[ωB97M-V//PBE0-D3(BJ)] the gas-phase reaction SnMe3(OEt) → SnMe3 + OEt (remark: not checked against measurements): ΔH_diss(298 K) of the bond = 338.3 kJ mol⁻¹, free energy change ΔG for the reaction at 298 K, 1 bar = 286 kJ mol⁻¹, free energy change ΔG for the reaction at 500 K, 1 bar = 247 kJ mol⁻¹, free energy change ΔG for the reaction at 700 K, 1 bar = 208 kJ mol⁻¹
[ωB97M(2)//PBE0-D3(BJ)] the gas-phase reaction HfCl3(NH2) → HfCl3 + NH2 (remark: not checked against measurements): ΔH_diss(298 K) of the bond = 448.6 kJ mol⁻¹
[r²SCAN-D4//PBE0-D3(BJ)] gas-phase reaction Sn(triaz)2 → Sn(triaz) + triaz, triaz: 1,3-diisopropyltriazenido (remark: not checked against measurements): ΔH_diss(298 K) of the bond = 262.0 kJ mol⁻¹
[ωB97M(2)//PBE0-D3(BJ)] gas-phase reaction SnCl4(NH2Me) → SnCl4 + MeNH2 (remark: not checked against measurements): ΔH_diss(298 K) of the bond = 77.9 kJ mol⁻¹